Calculated properties

polar Pca2₁ phase of Hf0.5Zr0.5O2 with 12.5 cat.% Ce, ε = 0% (biaxial), (001) film, Hf14Zr14Ce4O64 SQS supercell, uniform P reversal, oxygen moving across the cation planes via a Pbcm structure by DFT (r2SCAN) (remark: the same calculation in r2SCAN+rVV10 missed its lab check; real films switch at far lower fields) → forward-switching intrinsic Ec, from the steepest gradient of the energy–polarization path 15.4 MV/cm, theoretical intrinsic coercivity from the steepest slope of the polarization-reversal path, backward 15.4 MV/cm
Cd-doped wurtzite ZnO with Cd on 8.33% of cation sites, (0001) film, 0% biaxial strain, Zn44Cd4O48 SQS cell, homogeneous polarization switching via the h-BN-like structure by DFT (PBEsol) (remark: the same calculation in r2SCAN+rVV10 missed its lab check; real films switch at far lower fields) → forward-switching intrinsic Ec, from the steepest gradient of the energy–polarization path 28.0 MV/cm, theoretical intrinsic coercivity from the steepest slope of the polarization-reversal path, backward 27.9 MV/cm
polar o-ZrO2 with 6.25% of the cations replaced by Er and 1.56% of the O sites left vacant as compensation, (111) epitaxial film, biaxial strain of 0%, alloy modelled by one Zr30Er2O63 SQS, spatially uniform switching where the spacer layers turn polar and the polar layers turn into spacers by DFT (r2SCAN) (remark: the same calculation in r2SCAN+rVV10 missed its lab check; real films switch at far lower fields) → forward-switching intrinsic Ec, from the steepest gradient of the energy–polarization path 7.5 MV/cm, theoretical intrinsic coercivity from the steepest slope of the polarization-reversal path, backward 6.1 MV/cm
Mg-doped wurtzite ZnS with Mg on 33.3% of cation sites, no applied stress, one quasirandom Zn32Mg16S48 supercell, single-domain homogeneous reversal by way of the h-BN-type structure by DFT (PBEsol) (remark: the same calculation in r2SCAN+rVV10 missed its lab check; real films switch at far lower fields) → forward-switching intrinsic Ec, from the steepest gradient of the energy–polarization path 30.0 MV/cm, theoretical intrinsic coercivity from the steepest slope of the polarization-reversal path, backward 30.1 MV/cm